Simulation summary

Ti2GeF12 [No. 148], no spin; r2SCAN+U+rVV10; mass density 3.64 g/cm³
ordered MgTe0.25Se0.75 [No. 129]; r2SCAN+rVV10; mass density 4.39 g/cm³; energy relative to the most stable decomposition products 36 meV/atom; atomisation energy per atom 3.56 eV atom⁻¹
K6O(OH)4 [No. 186]; r2SCAN meta-GGA; mass density 2.27 g/cm³; atomisation energy per atom 3.23 eV atom⁻¹
BiVO3 [No. 14]; r2SCAN+U; mass density 8.51 g/cm³; energy relative to the most stable decomposition products 57 meV/atom
Cu2P [Fm-3m]; r2SCAN meta-GGA; mass density 6.50 g/cm³; energy relative to the most stable decomposition products -24 meV/atom; atomisation energy per atom 3.85 eV atom⁻¹; DOS at E_F 0.38 per eV per atom [experiment: Cu2P (phase not stated): density 6.4 g/cm³]
Ni8Al2Si [No. 139]; r2SCAN meta-GGA; mass density 7.38 g/cm³; energy relative to the most stable decomposition products 52 meV/atom; atomisation energy per atom 4.86 eV atom⁻¹; DOS at E_F 0.32 per eV per atom
Mg38TeSe31S6 [P-6]; r2SCAN meta-GGA; mass density 3.98 g/cm³; energy relative to the most stable decomposition products 35 meV/atom; atomisation energy per atom 3.61 eV atom⁻¹
HgSnAs2 [No. 115]; r2SCAN+rVV10; mass density 6.94 g/cm³; energy relative to the most stable decomposition products 40 meV/atom; atomisation energy per atom 2.60 eV atom⁻¹; DOS at E_F 0.05 per eV per atom
Ti4Al2Bi [No. 129]; r2SCAN meta-GGA; mass density 6.02 g/cm³; atomisation energy per atom 4.37 eV atom⁻¹; DOS at E_F 0.663 per eV per atom
Ba2CaLaFe4O10 [Pmmm]; r2SCAN+U; mass density 5.85 g/cm³; energy relative to the most stable decomposition products 22 meV/atom
Cd6Zr7Tc(BO3)14 [No. 148]; r2SCAN meta-GGA; mass density 4.81 g/cm³; energy relative to the most stable decomposition products 35 meV/atom; atomisation energy per atom 6.36 eV atom⁻¹
Ti2ZnSb3 [No. 137]; r2SCAN meta-GGA; mass density 7.19 g/cm³; energy relative to the most stable decomposition products 42 meV/atom; atomisation energy per atom 3.45 eV atom⁻¹; DOS at E_F 0.44 per eV per atom
KCu3Ni3In(P2O7)4 [No. 3]; r2SCAN+U; mass density 4.15 g/cm³; energy relative to the most stable decomposition products 41 meV/atom
Sc6Pd7Al16 [No. 225]; r2SCAN meta-GGA; mass density 5.03 g/cm³; energy relative to the most stable decomposition products 6 meV/atom; atomisation energy per atom 4.57 eV atom⁻¹; DOS at E_F 0.49 per eV per atom
BiSi3Te6 [No. 12]; r2SCAN+rVV10; mass density 5.28 g/cm³; energy relative to the most stable decomposition products 25 meV/atom; atomisation energy per atom 3.34 eV atom⁻¹
MgTi6N8 [No. 225]; r2SCAN meta-GGA; mass density 4.80 g/cm³; energy relative to the most stable decomposition products 111 meV/atom; atomisation energy per atom 6.17 eV atom⁻¹; DOS at E_F 0.16 per eV per atom